Simulation summary

compound	case	functional	remark	defect level (0/-1) above EV of silicon [eV]
dangling bond on an O atom bonded to one Si, near the interface between SiO2 and Si(001), model 4	7.4 Å into the a-SiO2 from interface 1	TASK	one site in one model; one charge is only metastable; the same calculation in HSE06 missed its lab check	-0.43